Simulation summary

Calculations on the second intermediate in the aqueous cleavage of the Ge-N bond of Ge(OH)3-NHGeH3 (a cluster model of germanium oxynitride) by H2O2 (keeping its O-O bond) (3 further explicit waters, etchant at 1 mol/L, associative path; at this point: adduct) with ωB97M-V/SMD//B3LYP-D4 yield a Ge-N Wiberg bond order (bond to the leaving group) of 0.49, an intrinsic atomic orbital charge on the central Ge of 1.64 e and an intrinsic atomic orbital charge on the leaving N of -0.85 e.
With ωB97M-V/SMD//B3LYP-D4, we obtain for the third intermediate in the aqueous cleavage of the Ge-N bond of GeF3-NH2 (a cluster model of the oxidised surface of a nitride of Ge) by HF (3 further explicit waters, etchant at 1 mol/L, associative path; at this point: adduct) a Ge-N Wiberg bond order (bond to the leaving group) of 0.50, an intrinsic atomic orbital charge on the central Ge of 1.85 e, an intrinsic atomic orbital charge on the leaving N of -0.75 e and a Ge-O Wiberg bond order (new bond) of 0.42.